Calculated properties

Q: What does PBEsol give for NaLi2N3C3O3 (Cm) (remark: doubtful: it includes the strain energy of another functional's geometry)?
A: The mixing enthalpy with respect to R3m NaNCO and R3m LiNCO is 5.936 meV/atom.